crystal & symmetry & case & theory & remark & ΔE$_{sub}$ [eV] \\
\hline
A15 Nb3Ge & Pm-3n & Ti substituting for Ge, 1 in 8 & PBEsol & - & 0.73 \\
Mg$_{3}$ZrCu$_{4}$ & R-3m & scandium incorporated on the zirconium sublattice (ScZr), 1 in every 4 substituted & HSE06 & doubtful: it includes the strain energy of another functional's geometry & -0.34 \\
SrRu$_{2}$O$_{6}$ & P-31m & chlorine incorporated on the oxygen sublattice (ClO), 1 in every 18 substituted & HSE06 & doubtful: it includes the strain energy of another functional's geometry & -3.52 \\
Ba$_{5}$In$_{2}$Sn & Fmmm & antimony incorporated on the tin sublattice (SbSn), 1 in every 4 substituted & optPBE-vdW & - & -1.02 \\
delafossite AgInO$_{2}$ & R-3m & platinum incorporated on the indium sublattice (PtIn), 1 in every 7 substituted & LDA & doubtful: it includes the strain energy of another functional's geometry & 3.10 \\
Cs$_{2}$KRhF$_{6}$ & Fm-3m & barium incorporated on the potassium sublattice (BaK), 1 in every 4 substituted & HSE06 & doubtful: it includes the strain energy of another functional's geometry & -0.69 \\
Y$_{2}$Ir$_{3}$Ga & R-3m & aluminum incorporated on the gallium sublattice (AlGa), 1 in every 4 substituted & r²SCAN & - & -0.53 \\
Cd$_{2}$HfSnO$_{6}$ & R3 & aluminum incorporated on the tin sublattice (AlSn), 1 in every 4 substituted & r²SCAN+rVV10 & doubtful: it includes the strain energy of another functional's geometry & -0.92 \\